Computed values

Fe2Pt3 in Fdd2 by HSEsol -> calculated band gap 0.00 eV
AlCa2LaN in P4/mmm, neutral Ca antisite on the La site (Ca_La), 30-atom simulation cell, with respect to the elemental phases by HSE06 (remark: doubtful: it includes the strain energy of another functional's geometry) -> defect formation energy 0.72 eV